Calculations on a Hg₂SSe(110) slab in Pmc2₁ (7.4-Å-thick slab) with PBEsol yield a valence band maximum below the vacuum level of 5.39 eV. Calculations on a sheet of BP with optB86b-vdW yield a valence band maximum below the vacuum level of 5.24 eV. With PBE+D3(BJ), we obtain for a sheet of HfZr3Se8 in P-3m1 (1 layer) a valence band maximum below the vacuum level of 5.52 eV. With PBE, we obtain for a SnSiO₄(010) slab in Cmmm (13.0-Å-thick slab) a valence band maximum below the vacuum level of 7.26 eV. With PBE+D3(BJ), we obtain for a film, in (001) orientation, of BaAgO₂ (thickness t ≈ 9 Å (ordered-cell indices)) a valence band maximum below the vacuum level of 4.21 eV. Calculations on the (110) surface of cubic BAs in F-43m (10.1 Å film) with PBEsol yield a valence band maximum below the vacuum level of 5.15 eV. With PBE+U, we obtain for a Ca₃MnO₄(010) slab in C2/m (6.6-Å-thick slab) a valence band maximum below the vacuum level of 2.11 eV. With LDA, we obtain for a free-standing 2D crystal of brucite-type H₂NiO₂ (3 ML) a valence band maximum below the vacuum level of 2.18 eV. Calculations on a free-standing 2D crystal of Sn₂AsBr in Pmn2₁ (2 ML) with rev-vdW-DF2 yield a valence band maximum below the vacuum level of 5.32 eV. With revPBE+D3(BJ), we obtain for an AuAlTe₂(112̄0) slab in R3m (4.5-Å-thick slab) a valence band maximum below the vacuum level of 5.37 eV. With WC, we obtain for a GaVC₂(112̄0) slab in P6₃mc (8.2-Å-thick slab) a valence band maximum below the vacuum level of 4.30 eV. Calculations on a free-standing 2D crystal of SnZnSe₂ in R3m (1-layer slab) with PBE+D3(BJ) (remark: doubtful) yield a valence band maximum below the vacuum level of 6.15 eV.